Calculated properties

| Crystal | Case | Functional | Remark | Principal ²⁷Al hyperfine value (smallest in size) [MHz] | Principal ²⁷Al hyperfine value (middle in size) [MHz] | Principal ²⁷Al hyperfine value (largest in size) [MHz] |
|---|---|---|---|---|---|---|
| AlN | pair made of interstitial nitrogen and scandium on the aluminum site, charge 0, spin 1/2, about Cs symmetry, nucleus: Al with 4 N at 1.87 to 1.90 Å, 4.57 Å from the atom with the most spin, mean of 2 alike | HSE06 | rough, as it's sensitive to the k-mesh; the isotropic part lacks core polarization | 3.98 | 4.20 | 5.14 |